Simulation summary

Within DFT-HSE06, K2NbF7 (P21/c) is found to have a theoretical band gap of 6.96 eV.
Within DFT-r2SCAN, KGa<sub>2</sub>Mo<sub>6</sub>N<sub>9</sub> (P-6) is found to have a theoretical band gap of 0.00 eV.